Simulation summary

When the reaction CH2* → CH* + H* (decomposition of an adsorbed fragment; the group's H moves to a surface Si atom that is two bonds from its site) bridging the two atoms of one dimer (Si and Si) on clean Si(001)-(2×1) apart from the reaction site (2.36 nm² slab cell) is calculated with HSE06-D3(BJ)//r2SCAN+rVV10 (remark: r2SCAN+rVV10 missed its lab check on barriers), the activation energy is 2.52 eV and the activation energy for the back reaction is 1.82 eV. We ran rev-vdW-DF2//r2SCAN+rVV10 on the reaction O-H* + Mo(NtBu)2(NMe2)2 → O-Mo(NtBu)2(NMe2)* + HNMe2 (Mo(NtBu)2(NMe2)2 = bis(tert-butylimido)bis(dimethylamido)molybdenum) on β-phase Si3N4(0001) covered by 6.0 OH and 6.0 NH per nm² (lateral cell area: 1.50 nm²) (remark: r2SCAN+rVV10 missed its lab check on barriers; a lower path may exist; the saddle may be that of another motion; the slab has a lower form) and found that its transition-state energy relative to the adsorbed state is 0.04 eV and its transition-state level, with the zero of energy at the separated reactants is -0.94 eV. When the reaction O-H* + HfI4 → O-HfI3* + HI on methyl-terminated amorphous SiO2 with residual OH (2.8 Si-CH3 and 1.4 OH per nm²), a model of SiOCH (lateral cell area: 1.45 nm²) is calculated with ωB97M-V//r2SCAN+rVV10 (remark: r2SCAN+rVV10 missed its lab check on barriers; one patch of a glass that a learned potential made; the slab may have a lower form), the transition-state energy relative to the adsorbed state is 0.77 eV and the transition-state level, with the zero of energy at the separated reactants is -0.38 eV. We ran HSE06-D3(BJ)//r2SCAN+rVV10 on the reaction Br* + H* → HBr(g) (recombinative desorption) at the two atoms of the upper terrace's last dimer (Ge-Br and Ge-H) on stepped silicon (001)-(2×1) surface, rebonded SB edge structure, all other surface sites capped by H (4.73 nm² slab cell) (remark: r2SCAN+rVV10 missed its lab check on barriers; a lower path may exist; the saddle may be that of another motion) and found that its activation energy is 2.02 eV, its barrier for the back reaction of the adsorbed products is 0.02 eV and its overall activation energy, largest rise from any state to a later one, with desorption included is 2.36 eV. When the reaction O-H* + Hf(MeCp)2Me2 → O-Hf(MeCp)2Me* + CH4 (Hf(MeCp)2Me2 = dimethylbis(methylcyclopentadienyl)hafnium) at a full inhibitor layer of bis(dimethylamino)dimethylsilane (bound by SiMe2(NMe2)2 + H* → SiC4H12N* + C2H7N; 1.7 per nm²) on amorphous HfO2 with 6.7 OH per nm² (1.19 nm² cell) is calculated with optB88-vdW//r2SCAN+rVV10 (remark: not checked against measurements; crowded by its periodic images; one patch of a glass that a learned potential made), the transition-state energy relative to the adsorbed state is 1.80 eV. When the reaction O-H* + Mo(NMe2)4 → O-Mo(NMe2)3* + HNMe2 (Mo(NMe2)4 = tetrakis(dimethylamido)molybdenum) at a full inhibitor layer of bis(dimethylamino)dimethylsilane (bound by SiMe2(NMe2)2 + H* → SiC4H12N* + C2H7N; 1.8 per nm²), less one molecule per cell, on OH-terminated amorphous Al2O3 (7.2 OH nm⁻²) (lateral cell area: 1.11 nm²) is calculated with optB88-vdW//r2SCAN+rVV10 (remark: not checked against measurements; an unconfirmed saddle; its electronic state is in doubt; one patch of a glass that a learned potential made; the slab has a lower form), the transition-state energy relative to the adsorbed state is 0.59 eV. We ran rev-vdW-DF2//r2SCAN+rVV10 on the reaction Br* + H* → HBr(g) (recombinative desorption) at the two atoms of one dimer (Ge-Br and Ge-H) on otherwise H-covered Ge(001)-2×1 (2.56 nm² cell) (remark: r2SCAN+rVV10 missed its lab check on barriers; the saddle may be that of another motion) and found that its activation energy is 1.60 eV, its barrier for the back reaction of the adsorbed products is 0.03 eV and its overall activation energy, largest rise from any state to a later one, with desorption included is 1.89 eV. When the reaction [C4H9O3P]H* + Mo(NtBu)2(NMe2)2 → [C4H9O3P]Mo(NtBu)2(NMe2)* + HNMe2 (Mo(NtBu)2(NMe2)2 = bis(tert-butylimido)bis(dimethylamido)molybdenum) at a full inhibitor layer of butylphosphonic acid (bound by BuPO3H2 → PC4H10O3* + ½ H2; 5.6 per nm²) on clean (100) surface of TiN (lateral cell area: 1.78 nm²) is calculated with rev-vdW-DF2//r2SCAN+rVV10 (remark: not checked against measurements; from a constrained structure, not a true saddle; its electronic state is in doubt), the transition-state energy relative to the adsorbed state is 9.59 eV. When the reaction C6H9* + H2O → hexyne + OH* at a full inhibitor layer of 3-hexyne (bound by hexyne → C6H9* + ½ H2; 2.7 per nm²) on clean (111) surface of copper (lateral cell area: 1.48 nm²) is calculated with RPBE//r2SCAN+rVV10 (remark: r2SCAN+rVV10 missed its lab check on layers' densities and losses; a higher saddle may lie on the way), the transition-state energy relative to the adsorbed state is 0.64 eV and the transition-state level, with the zero of energy at the separated reactants is 0.82 eV. When the reaction O-H* + O-Si(SiCl3)Cl2* → (O)2Si(SiCl3)Cl* + HCl (later ligand exchange; following O-H* + Si2Cl6 → O-Si(SiCl3)Cl2* + HCl; the grafted Si is bonded to one O of the surface; SiCl3 = trichlorosilyl) on amorphous InGaZnO4 with a surface OH concentration of 6.9 per nm² (1.16 nm² slab cell) is calculated with ωB97M-V//r2SCAN+rVV10 (remark: r2SCAN+rVV10 missed its lab check on barriers; may be largely strain; one patch of a glass that a learned potential made), the activation energy is 0.34 eV, the barrier for the back reaction of the adsorbed products is 0.49 eV and the overall activation energy, largest rise from any state to a later one, with desorption included is 0.40 eV.